Task: estimate the r2SCAN meta-GGA result for Sr2PbHfO6 (#225).
Answer: ΔE_f -2.79 eV per atom

Q: What does optB88-vdW give for In4GaAlN6 (Cm)?
A: The electron band mass is 0.08 m_0.